When HgZnSe2 in P3m1 is calculated with DFT (PBE), the volume is 27.0 A^3/atom.

When AlBN2 in C2/m is calculated with rVV10, the volume is 11.4 A^3/atom.

When Co2PtPd2Ni3 in Pmm2 is calculated with PET-OMat-S (machine-learned potential), the volume is 12.7 A^3/atom.

We ran rVV10 on the W-Mo compound WMo3 in P2/m and found that its volume is 16.2 A^3/atom.